Calculated properties

HSE06 predicts that a vanadium-for-Ga substitution in GaSb has a nearest-neighbour V–Sb distance, charge state -1 of 2.66 angstrom and a vanadium displacement from the lattice site in the -1 charge state of 0.11 angstrom.